| formula | method | remark | thermochemical threshold energy at 0 K [eV] |
|---|---|---|---|
| dissociative electron attachment to gas-phase SrBr₂ yielding SrBr⁻ + Br | PBE0-D3(BJ)//ωB97X-D3(BJ) | not checked against measurements | 3.09 |